Task: estimate the PBEsol result for cubic RuTaP (F-43m).
Answer: hole conductivity effective mass (directional harmonic mean) 0.626 m₀, shear modulus (VRH average) 71.64 GPa, E_Hill 194.2 GPa, C11 291.3 GPa and C12 190.3 GPa

Q: What does TASK give for rhombohedral InScS2 (R-3m)?
A: The hole conductivity effective mass (directional harmonic mean) is 0.320 m₀.

Task: estimate the r2SCAN result for HgZn5Se6 (P3m1).
Answer: hole conductivity effective mass (directional harmonic mean) 0.349 m₀

Task: estimate the PBEsol result for Te3SeO8 (C2) (remark: doubtful).
Answer: hole conductivity effective mass (directional harmonic mean) 2.251 m₀

Task: estimate the LDA result for monoclinic Sn3AlC3N (Pm).
Answer: hole conductivity effective mass (directional harmonic mean) 0.424 m₀

Task: estimate the LDA result for rhombohedral ZnCdBe2Se4 (R3m).
Answer: hole conductivity effective mass (directional harmonic mean) 0.405 m₀

Task: estimate the LDA result for orthorhombic CaBa3S4 (Cmmm) (remark: doubtful).
Answer: hole conductivity effective mass (directional harmonic mean) 0.507 m₀

Q: What does PBEsol give for tetragonal MgBeSi2P4 (I-4)?
A: The hole conductivity effective mass (directional harmonic mean) is 0.369 m₀, the shear modulus (VRH average) is 45.98 GPa, the E_Hill is 117.1 GPa, the C11 is 129.0 GPa and the C12 is 60.92 GPa.

Q: What does SG4 give for In2Ga3AlP6 (P-4m2)?
A: The hole conductivity effective mass (directional harmonic mean) is 0.219 m₀, the shear modulus (VRH average) is 41.99 GPa, the E_Hill is 107.2 GPa, the C11 is 144.4 GPa and the C12 is 33.74 GPa.

Q: What does SCAN+rVV10 give for monoclinic RhClIBr (C2) (remark: doubtful)?
A: The hole conductivity effective mass (directional harmonic mean) is 2.701 m₀.

Q: What does MVS give for cubic SnRhZrLi (F-43m) (remark: doubtful)?
A: The hole conductivity effective mass (directional harmonic mean) is 0.935 m₀.

Q: What does r2SCAN give for tetragonal MgCsH2F (P4/mmm)?
A: The hole conductivity effective mass (directional harmonic mean) is 0.659 m₀.